1. Ag1 Cu2 Ru3 (space group P3m1), at the lattice parameters of Ru3Ir2Ag: DFT-r2SCAN mean distance to the nearest neighbour 2.652 Å, mean distance from the Cu site to its 12 nearest neighbours 2.719 Å
2. Al1 In3 P4 (space group R3m): DFT-PBEsol volume 24 Å³/atom